The (001) surface of BiZr4Te3 (Pmmn) was studied in r2SCAN+D4, where its WF equals 3.84 eV.
Within r2SCAN+rVV10, the In5Sn2Bi5 (10-1) surface (C2/m, monoclinic) is found to have a WF of 4.12 eV.
the Ta4MoAs4 (110) surface (I4/m, tetragonal) was studied in GGA-PBEsol, where its WF equals 3.86 eV.
the PtAs (0001) surface (P-3m1, trigonal) was studied in GGA-PBEsol, where its WF equals 4.44 eV.